In2Sb in P63/mmc, no. 194
functional: SevenNet-l3i5 (machine-learned potential)
heat of formation: -0.01 eV per atom

Sr2Ca2IBr7 in Cm, no. 8
functional: MACE-MPA-0+D3(BJ) (machine-learned potential)
heat of formation: -2.34 eV per atom

HfZn3 in Pm-3m, no. 221
functional: hybrid DFT (HSE06)
heat of formation: -0.18 eV per atom

Mg3Cu2In in P4/mmm, no. 123
functional: hybrid DFT (HSE06)
heat of formation: -0.11 eV per atom

Sc3GaAl3Ge2 in P-62m, no. 189
functional: DFT-PBEsol
heat of formation: -0.61 eV per atom

Ag2Zn5Al in I4/mmm, no. 139
functional: MACE-MPA-0 (machine-learned potential)
heat of formation: -0.01 eV per atom

Zr3N in P6322, no. 182
functional: MACE-MPA-0 (machine-learned potential)
heat of formation: -0.94 eV per atom

Ti2P2TeSe in Imm2, no. 44
functional: hybrid DFT (HSE06)
heat of formation: -0.93 eV per atom

ordered Hf2.5Ti0.5Sn in I4/mmm, no. 139
functional: r²SCAN+SOC
heat of formation: -0.26 eV per atom

MoNi4 in I4/m
functional: DFT-PBEsol
heat of formation: -0.11 eV per atom

La3GaO in Pm-3m, no. 221
functional: hybrid DFT (HSE06)
heat of formation: -1.46 eV per atom

AlSb3Nb4O16 in P1
functional: r²SCAN+D3(BJ)
remark: doubtful: it includes the strain energy of another functional's geometry
heat of formation: -2.41 eV per atom